- HgCdTe2 (I-42d): HSE06 hybrid DFT computed least direct gap 0.70 eV, computed band gap with spin-orbit coupling 0.40 eV